DFT results

We ran LAK on Ti2Pd3Ag [P4mm] (fixed Hf2Pd3Ag cell) and found that its density of states within about 0.2 eV of the Fermi energy is 0.469 states/eV per atom.